First-principles data

1. Mo2Si (No. 140), niobium-for-molybdenum substitution, 1 in every 16 substituted: r²SCAN lattice constant a 5.943 Å, lattice constant c 4.939 Å, mean distance from the doped site to its 15 nearest neighbours 2.935 Å, change in volume per atom 0.771 %
2. NbPd9Ag2 (No. 123), lithium-for-silver substitution, 1 in every 4 substituted: r²SCAN lattice constant a 3.943 Å, lattice constant c 11.79 Å, mean distance from the doped site to its 12 nearest neighbours 2.784 Å, change in volume per atom -0.999 %
3. CsAuC2 (No. 123): r²SCAN lattice constant a 4.786 Å, lattice constant c 5.192 Å
4. BeAs2 (No. 14): HSE06 lattice constant a 8.634 Å, lattice constant b 7.274 Å, lattice constant c 7.520 Å, density 4.578 g/cm³, mean distance to the nearest neighbour 2.239 Å, β of the conventional cell 102.6 °
5. NaAgTl2F6 (No. 146): HSE06 lattice constant a 6.226 Å, lattice constant c 15.87 Å
6. MnO2 (manganese dioxide) (No. 58): GGA-PBEsol lattice constant a 4.326 Å, lattice constant b 4.412 Å, lattice constant c 2.828 Å
7. Rb2MnSe2 (No. 72), iron-for-manganese substitution, 1 in every 6 substituted: r²SCAN (remark: not the ground state) lattice constant a 7.305 Å, lattice constant b 13.80 Å, lattice constant c 6.610 Å, mean distance from the doped site to its 4 nearest neighbours 2.516 Å, change in volume per atom -0.698 %
8. NbVP (No. 157), manganese-for-vanadium substitution, 1 in every 9 substituted: r²SCAN lattice constant a 6.543 Å, lattice constant c 3.341 Å, mean distance from the doped site to its 12 nearest neighbours 2.694 Å, change in volume per atom -0.774 %
9. M'-yttrium tantalate, manganese-for-tantalum substitution, 1 in every 4 substituted: HSE06 lattice constant a 5.057 Å, lattice constant b 5.439 Å, lattice constant c 5.257 Å, mean distance from the doped site to its 6 nearest neighbours 1.908 Å, change in volume per atom -2.377 %
10. In3AlP2Sb2 (No. 35): HSE06 lattice constant a 8.600 Å, lattice constant b 8.675 Å, lattice constant c 6.131 Å
11. W2Ru5Cu (No. 38): r²SCAN lattice constant a 4.320 Å, lattice constant b 5.470 Å, lattice constant c 9.354 Å, density 14.07 g/cm³, mean distance to the nearest neighbour 2.654 Å, mean distance from W to its 12 nearest neighbours 2.698 Å
12. KMgCuSe2 (P2/c): GGA-PBEsol lattice constant a 7.421 Å, lattice constant b 5.534 Å, lattice constant c 6.536 Å, density 3.712 g/cm³, mean distance to the nearest neighbour 2.542 Å, β of the conventional cell 108.3 °
13. Ba2Au4AgSi3 (No. 21), zinc-for-silicon substitution (5-fold site), 1 in every 9 substituted: r²SCAN lattice constant a 6.572 Å, lattice constant b 6.541 Å, lattice constant c 10.31 Å, mean distance from the doped site to its 5 nearest neighbours 2.783 Å, change in volume per atom 0.857 %
14. Si5C3 (I-42m), Sb substituting for Si (4-fold site), 2.5% Sb: r²SCAN lattice constant a 4.666 Å, lattice constant c 9.214 Å, mean distance from the doped site to its 4 nearest neighbours 2.395 Å, change in volume per atom 0.832 %
15. antifluorite magnesium germanide (No. 225), sulfur-for-germanium substitution, 1 in every 16 substituted: r²SCAN lattice constant a 6.359 Å, mean distance from the doped site to its 8 nearest neighbours 2.846 Å, change in volume per atom -0.375 %
16. Y6NiIn2 (No. 189): r²SCAN lattice constant a 8.757 Å, lattice constant c 3.750 Å